{"compound": "YScO3/YGa0.5Lu0.5O3 on Na0.5Ag0.5SbO3(001)", "method": "a dielectric-dependent hybrid + SOC", "valence band offset ΔEv (positive if lower in YGa0.5Lu0.5O3) [eV]": 0.050}
{"compound": "GaN/In0.125Al0.6875Ga0.1875N interface on ZnO(10−10)", "method": "HSE06 + SOC", "remark": "this method failed a lab check: barrier for holes", "valence band offset ΔEv (positive if lower in In0.125Al0.6875Ga0.1875N) [eV]": 0.348}
{"compound": "Si/Si0.125Ge0.84375Sn0.03125 interface on Si(110)", "method": "HSE06 + SOC", "valence band offset ΔEv (positive if lower in Si0.125Ge0.84375Sn0.03125) [eV]": -1.018, "calculated band gap Eg of Si [eV]": 1.123, "calculated band gap Eg of Si0.125Ge0.84375Sn0.03125 [eV]": 0.123}
{"compound": "In0.125Al0.6875Ga0.1875N/AlN interface on AlN(0001)", "method": "HSE06 + SOC", "remark": "this method failed a lab check: barrier for holes", "valence band offset ΔEv (positive if lower in AlN) [eV]": 0.409}
{"compound": "In0.1875Al0.1875Ga0.625N/InxAl1−xN (x = 0.375) interface on GaN(0001)", "method": "HSE06 + SOC", "remark": "this method failed a lab check: barrier for holes", "valence band offset ΔEv (positive if lower in In0.375Al0.625N) [eV]": 0.131}
{"compound": "MgSe1−xTex (x = 0.625)/ZnTe interface on ZnTe(001)", "method": "HSE06 + SOC", "remark": "the hole barrier from the first layer into the second missed its lab check", "valence band offset ΔEv (positive if lower in ZnTe) [eV]": -0.863}
{"compound": "GaN/In0.375Al0.625N on ZnO(0001)", "method": "HSE06 + SOC", "remark": "this method failed a lab check: barrier for holes", "valence band offset ΔEv (positive if lower in In0.375Al0.625N) [eV]": 0.190}
{"compound": "Al0.5625Ga0.4375N/In0.3125Al0.625Ga0.0625N on GaN(0001)", "method": "HSE06 + SOC", "remark": "this method failed a lab check: barrier for holes", "valence band offset ΔEv (positive if lower in In0.3125Al0.625Ga0.0625N) [eV]": -0.185}
{"compound": "LaScO3/LaLuxY1−xO3 (x = 0.75) interface on Ba0.5Pb0.5HfO3(001)", "method": "a dielectric-dependent hybrid + SOC", "remark": "the hole barrier from the first layer into the second missed its lab check", "valence band offset ΔEv (positive if lower in LaLu0.75Y0.25O3) [eV]": -0.043}
{"compound": "Al0.0625Ga0.9375N/In0.125Al0.375Ga0.5N on GaN(0001)", "method": "HSE06 + SOC", "remark": "this method failed a lab check: barrier for holes", "valence band offset ΔEv (positive if lower in In0.125Al0.375Ga0.5N) [eV]": 0.123}
{"compound": "AlxGa1−xN (x = 0.0625)/InxGa1−xN (x = 0.1875) interface on GaN(0001)", "method": "HSE06 + SOC", "remark": "this method failed a lab check: barrier for holes", "valence band offset ΔEv (positive if lower in In0.1875Ga0.8125N) [eV]": -0.257}
{"compound": "Al0.25Ga0.75N/In0.3125Al0.625Ga0.0625N on GaN(10−10)", "method": "HSE06 + SOC", "remark": "this method failed a lab check: barrier for holes", "valence band offset ΔEv (positive if lower in In0.3125Al0.625Ga0.0625N) [eV]": 0.009}